Formula; System; Theory; Remark; Result
W on Ga's site with added H near the interface of amorphous Al2O3 on β-Ga2O3(-201); 0.3 Å into the β-Ga2O3 from interface 1; HSE06 hybrid DFT; "one site in one model; this method missed its lab check"; isotropic part of the 183W hyperfine tensor at the atom with the largest spin, charge state +1 -86.5 MHz
an O vacancy with added F near the interface of amorphous Al2O3 on monolayer WSe2; 1.7 Å into the amorphous Al2O3 from interface 1; HSE06+D3(BJ); "one site in one model; this method missed its lab check"; isotropic part of the 183W hyperfine tensor at the atom with the largest spin, charge state 0 -16.9 MHz